DFT results

- Cu3YB2 in P6/mmm: GGA-PBEsol (remark: without LO-TO splitting) maximum zone-center phonon frequency (no LO-TO splitting) 455 cm-1
- ReTi2V9 in Cmmm, +2% isotropic strain within the (010) plane: PET-OMat-S (machine-learned potential) (remark: without LO-TO splitting) maximum zone-center phonon frequency (no LO-TO splitting) 263 cm-1
- PbMgSnSe3 in Imm2: r2SCAN meta-GGA (remark: without LO-TO splitting) maximum zone-center phonon frequency (no LO-TO splitting) 211 cm-1
- B5P2As2Sb in Imm2: PET-OMAD-S (machine-learned potential) (remark: without LO-TO splitting) maximum zone-center phonon frequency (no LO-TO splitting) 757 cm-1
- Ti2MgO4 spinel in Fd-3m, +3% (110) biaxial strain, out-of-plane dimension fixed: PET-OMat-S (machine-learned potential) (remark: without LO-TO splitting) maximum zone-center phonon frequency (no LO-TO splitting) 572 cm-1
- ordered MgSe0.5Te0.5 in I-42d, +1.2% isotropic strain within the (001) plane: r2SCAN meta-GGA (remark: without LO-TO splitting) maximum zone-center phonon frequency (no LO-TO splitting) 298 cm-1
- Hg4Se3Te in Cm: optB88-vdW (remark: without LO-TO splitting) maximum zone-center phonon frequency (no LO-TO splitting) 161 cm-1
- InNiPdAl in F-43m: SOGGA11 (remark: without LO-TO splitting) maximum zone-center phonon frequency (no LO-TO splitting) 198 cm-1
- K3TaSeTe3 in R3m, +2.4% uniaxial strain along [1-100]: MACE-MPA-0 (machine-learned potential) (remark: without LO-TO splitting) maximum zone-center phonon frequency (no LO-TO splitting) 270 cm-1
- PbMgP2 in I-42d: GGA-PBEsol (remark: without LO-TO splitting) maximum zone-center phonon frequency (no LO-TO splitting) 355 cm-1
- MnP-type palladium monosilicide in Pnma, uniaxially strained by -3.6% along [001]: GGA-PBEsol (remark: without LO-TO splitting) maximum zone-center phonon frequency (no LO-TO splitting) 384 cm-1
- RbCsBr2F2 in I4mm: GGA-PBEsol (remark: without LO-TO splitting) maximum zone-center phonon frequency (no LO-TO splitting) 291 cm-1